SrCu3O4 (P4/mmm) by DFT-PBEsol => DOS near E_F (about ±0.4 eV) 0.318 states/eV per atom, electron spin polarization in an energy window around E_F 17.53 %, max. atomic spin moment m_s 0.405 μ_B